DFT results

Calculations on Mg on Hf's site next to a vacancy of O in HfO2 [Pca21] (charge +1, spin 1/2, on the O site with 3 Hf at a mean 2.10 Å, about C1 symmetry, nucleus: O with 3 Hf at 2.04 to 2.23 Å, 2.56 Å from the atom with the most spin) with HSE06 hybrid DFT (remark: this charge is never the stable one; the electron may be partly the host's own) yield a ¹⁷O hyperfine coupling (A$_{xx}$ + A$_{yy}$ + A$_{zz}$)/3 of -15.3 MHz, an anisotropic ¹⁷O hyperfine coupling constant b (A∥ = a + 2b) of -14.5 MHz, a ¹⁷O quadrupole coupling constant of 2.09 MHz, a quadrupole asymmetry parameter of 0.74, an atomic spin population (Voronoi partitioning) of 0.082 electrons and a site-projected net spin of s character (PAW sphere) of 0.003 electrons.